Calculations on the reaction cyclo[C(CH2)CCHCHCH]* → cyclo[C(CH)CCHCHCH]* + H* on Pt(111) with rev-vdW-DF2 (remark: not checked against measurements) yield a ΔE of reaction with adsorbates at infinite separation of 0.31 eV. Calculations on the step in which adsorbed TiCl4 and adsorbed AlH3 react to give adsorbed AlH3Cl and adsorbed TiCl3 on Al-terminated Al3Ti(110) with r2SCAN+rVV10//rev-vdW-DF2 (remark: this method puts whole depositions too far uphill; may include the slab's own magnetism) yield a ΔE of reaction with adsorbates at infinite separation of 0.12 eV. With r2SCAN+rVV10//rev-vdW-DF2, we obtain for the surface dissociation step CH2NH2* + * → CH2NH* + H* on Al/Sc-terminated Al3Sc(111) (remark: not checked against measurements) a ΔE of reaction with adsorbates at infinite separation of -0.65 eV. With RPBE//rev-vdW-DF2, we obtain for the reaction SiBr4* → SiBr3* + Br* on Si-terminated hexagonal MoSi2(10-11) (remark: not checked against measurements; the surface itself rearranges) a ΔE of reaction with adsorbates at infinite separation of -0.34 eV. Calculations on MoO2F* → MoO2* + F* on Mo(110) precovered with 10.7 O/nm² (surface cell area 1.12 nm²) with rev-vdW-DF2 (remark: this method puts whole depositions too far uphill; the layer rearranges into a higher form than its reference, and a lower one may exist; the layer has a lower arrangement that the search missed) yield a ΔE of reaction with adsorbates at infinite separation of 1.10 eV. Calculations on Mo(NH)(OH)* → Mo(NH)* + OH* on the Mo/N-terminated β-Mo2N(001) surface with optB88-vdW//rev-vdW-DF2 (remark: this method puts whole depositions too far uphill; the program warned about an electronic state) yield a ΔE of reaction with adsorbates at infinite separation of 1.34 eV. With optB88-vdW//rev-vdW-DF2, we obtain for the dissociation of adsorbed CH2CHC into adsorbed CH2CC and H on Ir(211) (remark: not checked against measurements) a ΔE of reaction with adsorbates at infinite separation of -0.31 eV. Calculations on the reaction In-O + H2O → In-OH + H-O of one molecule with one In-O bond in a-InGaZnO4 (one site picked for a low TS, d(In–O) = 2.12 Å, CN(attacked In) = 6 O, CN(leaving O) = 1 Zn + 2 In, angles to the bond at O = 116°, 138°) with rev-vdW-DF2 on r2SCAN+rVV10 geometries (remark: the same calculation in r2SCAN+rVV10 missed its lab check on reaction energies; a learned potential made the glass; other bonds change too; the search is unsure in glasses with a metal; the attacked bond doesn't fully break) yield a Δ_rE relative to the infinitely separated molecule and glass, negative if exoergic of -0.20 eV. Calculations on the elementary step *SiHN(C(CH3)(NCH(CH3)2))(CH(CH3)2) → *SiH + *iPr-amd on the Si termination of NiSi2(111) (iPr-amd: N,N'-diisopropylacetamidinate) with RPBE//rev-vdW-DF2 (remark: not checked against measurements) yield a ΔE of reaction with adsorbates at infinite separation of -0.11 eV. With rev-vdW-DF2//r2SCAN+rVV10, we obtain for the reaction HfCl4 → HfCl3* + Cl* at a full inhibitor layer of pyridine (bound by pyridine → C5H4N* + ½ H2; 4.5 per nm²), less one molecule per cell, on bare TiN(100) (1.78 nm² cell) (remark: not checked against measurements; other bonds change too) a reaction energy to the adsorbed products, relative to the separated reactants of -0.55 eV. Calculations on cyclo[CH2CH2CH2CH2CH2CH]* + * → cyclo[CH2CH2CH2CH2CHCH]* + H* over Ru(10-15) with rev-vdW-DF2 (remark: not checked against measurements) yield a ΔE of reaction with adsorbates at infinite separation of -0.59 eV. With r2SCAN+rVV10//rev-vdW-DF2, we obtain for the surface reaction Al(N(CH3)2)2(acac)(ads) → Al(N(CH3)2)2(ads) + acac(ads) on Al/Ni-terminated NiAl(110) (acac: acetylacetonate) (remark: this method puts whole depositions too far uphill) a ΔE of reaction with adsorbates at infinite separation of 0.58 eV. With HSE06-D3(BJ)//r2SCAN+rVV10, we obtain for the reaction O-H* + MoO2Cl2 → O-MoO2Cl* + HCl at a full inhibitor layer of 3-hexyne (bound by hexyne + H* → C6H11*; 2.7 per nm²), less one molecule per cell, on a-MoO3 with 4.1 OH/nm² (Mo native oxide model) (1.46 nm² supercell) (remark: not checked against measurements; one patch of a glass that a learned potential made) a reaction energy from the separated reactants to the separated products of 0.67 eV. With RPBE//rev-vdW-DF2, we obtain for the dissociation of adsorbed AlH2F into adsorbed AlHF and H on W(110) (remark: this method puts whole depositions too far uphill) a ΔE of reaction with adsorbates at infinite separation of -0.17 eV. With ωB97M-V//r2SCAN+rVV10, we obtain for the reaction SiMe3(NMe2) → SiC5H15N(H)* (in which the surface's O-H bond parts, with what it took from the surface in brackets; SiMe3(NMe2) = (dimethylamino)trimethylsilane) on GaN(0001) surface terminated by OH on three quarters of the top Ga and by H2O on the remaining quarter (1.05 nm² supercell) (remark: not checked against measurements; the polar slab has an unscreened field; the slab has a lower form) a reaction energy to the adsorbed products, relative to the separated reactants of -0.88 eV. Calculations on the dissociation of adsorbed CH3CH2CH into adsorbed CH3CH2C and H on Rh(111) with RPBE//rev-vdW-DF2 (remark: not checked against measurements) yield a ΔE of reaction with adsorbates at infinite separation of -0.69 eV. Calculations on the elementary step CN* → C* + N* on Ti5Si3(0001) (Si/Ti-terminated) with optB88-vdW//rev-vdW-DF2 (remark: not checked against measurements; the program warned about an electronic state) yield a ΔE of reaction with adsorbates at infinite separation of -1.35 eV. Calculations on the reaction [C4H7O2]* + Hf(NMe2)4 → NMe2* + [C4H7O2]Hf(NMe2)3 (Hf(NMe2)4 = tetrakis(dimethylamido)hafnium) at a full inhibitor layer of butanoic acid (bound by nPrCOOH + OH* → C4H7O2* + H2O; 3.4 per nm²) on amorphous SiO2 film surface with an areal OH density of 4.1/nm² (1.45 nm² supercell) with r2SCAN+rVV10 (remark: not checked against measurements; one patch of a glass that a learned potential made; the separated products may be too high; the slab has a lower form) yield a reaction energy from the separated reactants to the separated products of -0.32 eV. Calculations on the etch step *NbOF2 + *F → NbOF3(g) (the Nb is an adatom, and takes F from the terrace) on Nb(110) with a terrace F coverage of 0.8 nm⁻² (1.23 nm² surface cell) with rev-vdW-DF2//r2SCAN+rVV10 (remark: not checked against measurements; its electronic state is in doubt) yield a ΔE to the separated products of 3.21 eV, a ΔE_r for forming the adsorbed products, before they desorb of 0.47 eV, a reaction energy of the product desorption step of 2.74 eV and an E(adsorbed product, lowest form found) − E(reactant state) of 0.19 eV. With rev-vdW-DF2, we obtain for the reaction SiHCl2* → SiHCl* + Cl* on Si-terminated CoSi2(111) (remark: not checked against measurements) a ΔE of reaction with adsorbates at infinite separation of -0.01 eV. With r2SCAN+rVV10, we obtain for the reaction SiCl2(g) → SiCl2* (addition to dangling bonds; the Si atom bridges the two sites) at two neighbouring top atoms (bare Si and bare Si) on otherwise H-covered 4H-SiC(0001) (0.98 nm² cell) (remark: not checked against measurements; its electronic state is in doubt) a reaction energy relative to the separated reactants of -2.91 eV. Calculations on the surface dissociation step CH3CCH3* + * → CH3CCH2* + H* on Co/Si-terminated CoSi(100) with optB88-vdW//rev-vdW-DF2 (remark: not checked against measurements) yield a ΔE of reaction with adsorbates at infinite separation of -0.14 eV. Calculations on the elementary step CHNH* + * → CH* + NH* on Cu(111) with r2SCAN+rVV10//rev-vdW-DF2 (remark: not checked against measurements) yield a ΔE of reaction with adsorbates at infinite separation of 0.63 eV. With rev-vdW-DF2, we obtain for H atom transfer from adsorbed CHCHCHCCH to the Si-terminated NbSi2(10-12) surface, leaving CHCCHCHC* (remark: not checked against measurements) a ΔE of reaction with adsorbates at infinite separation of 0.07 eV.